Computed values

SnGeSi2N4 (I-4) by PET-OMat-S (machine-learned potential) => lowest zone-center optical phonon frequency (negative if imaginary) -247.2 1/cm
ZrTiH2 (Pm), +1.5% biaxial strain in the (001) plane by PET-MAD-S 1.6 (machine-learned potential) => E(ε) − E(0) 3.192 meV atom⁻¹, mean biaxial stress (tension positive) 2.933 GPa
NaBiO2 (R-3m, no. 166), under biaxial strain of +4.5% in the (10-10) plane by DFT-PBE => relative change in the (10-10) interplanar spacing -2.481 %
SnSb2S2Te2, nanosheet, in-plane strain: +0.5%, biaxial by revPBE (remark: doubtful) => ionisation energy 4.4 eV